{"formula": "Ni2CuAl3(010) slab", "sg": "No. 65", "case": "film 12.3 angstroms in thickness", "xc": "PBE", "work function [eV]": 4.49}
{"formula": "CrGeTe2", "sg": "Pnnm", "case": "(100) surface, 6.8 Å film", "xc": "LDA", "remark": "doubtful", "work function [eV]": 4.35}
{"formula": "Ti3Pb", "case": "slab cut parallel to the (0001) plane, about 10 Å thick, with aluminum in place of the outermost lead", "xc": "PBEsol", "work function [eV]": 4.33}
{"formula": "NbCo2Al(110) slab", "sg": "No. 123", "case": "film 3.9 angstroms in thickness", "xc": "LDA", "work function [eV]": 4.08}
{"formula": "AgCu2AuSn2(100) slab", "sg": "No. 107", "case": "film 6.2 angstroms in thickness", "xc": "PBEsol", "work function [eV]": 4.43}
{"formula": "HfMoAs4(010) slab", "sg": "No. 8", "case": "film 5.0 angstroms in thickness", "xc": "r2SCAN", "work function [eV]": 4.23}
{"formula": "orthorhombic platinum silicide(001) slab", "sg": "No. 62", "case": "film 11.8 angstroms in thickness", "xc": "PBE", "work function [eV]": 4.73, "experimental value": "PtSi (Pnma): work function = 5.4 eV (300 K)"}
{"formula": "Pd2SiGe", "sg": "Pmc21", "case": "(010) surface, 18.5 Å film", "xc": "LDA", "work function [eV]": 4.48}
{"formula": "B2 ScRu", "sg": "Pm-3m", "case": "(110) surface, 9.1 Å film", "xc": "PBEsol", "work function [eV]": 3.65}
{"formula": "TaWSe4", "case": "neutral missing Ta atom (V_Ta) in a sheet, 36-site supercell", "xc": "PBEsol", "work function [eV]": 5.33}
{"formula": "vulcanite (copper monotelluride)", "sg": "No. 59", "case": "2D sheet, layer number N = 1", "xc": "revPBE+D3(BJ)", "work function [eV]": 4.30}
{"formula": "NiAs-type PtSb", "sg": "P63/mmc", "case": "(10-10) surface, 3.7 Å film", "xc": "WC", "work function [eV]": 5.08}
{"formula": "LiZn(110) slab", "sg": "No. 221", "case": "film 8.6 angstroms in thickness", "xc": "PBE", "work function [eV]": 3.25}
{"formula": "CoNiSi4", "sg": "P4/mmm", "case": "(101) surface, 12.4 Å film", "xc": "LDA", "work function [eV]": 5.05}
{"formula": "Ca2CuO2Br2", "case": "neutral missing Ca atom (V_Ca) in a sheet, 28-site supercell", "xc": "PBEsol", "remark": "doubtful", "work function [eV]": 6.34}
{"formula": "Ti2VC3(001) slab", "sg": "No. 71", "case": "film 18.0 angstroms in thickness", "xc": "LDA", "work function [eV]": 3.51}